Calculated properties

Calculations on a (102) slab of Ge1 In2 N4 Zn1 [I-42m] with r2SCAN+rVV10 yield an E$_{surf}$ of 1.88 J/m2.

Calculations on a (131) slab of Ga1 La1 Te2 [Cmcm] with r2SCAN+rVV10 yield an E$_{surf}$ of 0.64 J/m2.

Calculations on a (110) slab of Ag5 Al1 Zn4 [P4/mmm] with DFT-r2SCAN yield an E$_{surf}$ of 0.91 J/m2.

With r2SCAN+rVV10, we obtain for a (111) slab of Ba2 In2 Se5 [Pbca] an E$_{surf}$ of 0.57 J/m2.

Calculations on the (001) surface of Sb3AsTe6 [P21/m] with r2SCAN+D4 yield an E$_{surf}$ of 0.19 J/m2.

With DFT-r2SCAN, we obtain for a (100) slab of A15 Mo$_{3}$Al an E$_{surf}$ of 2.96 J/m2.

Calculations on a (10-1) slab of Sn6 Te5 [C2/m] with r2SCAN+rVV10 (remark: perhaps lowered by a distortion) yield an E$_{surf}$ of 0.28 J/m2.

With DFT-r2SCAN, we obtain for the (111) surface of Nb6InSb [Pm-3] an E$_{surf}$ of 2.04 J/m2.

Calculations on the (010) surface of La5IrIn2 [Pbam] with r2SCAN+rVV10 yield an E$_{surf}$ of 0.97 J/m2.

Calculations on the (10-12) surface of Zr5Al3N [P63/mcm] with DFT-r2SCAN yield an E$_{surf}$ of 1.86 J/m2.

Calculations on a (131) slab of Bi1 Mg2 Na3 O6 [C2/m] with r2SCAN+rVV10 yield an E$_{surf}$ of 1.02 J/m2.

Calculations on the (10-11) surface of dhcp Pr [P63/mmc] with DFT-r2SCAN yield an E$_{surf}$ of 0.88 J/m2.